Simulation summary

[rev-vdW-DF2] ZrPd [P4/nmm, tetragonal]: DOS within ~0.2 eV of EF = 0.844 states/eV per atom, average vF = 2.973 10⁵ m/s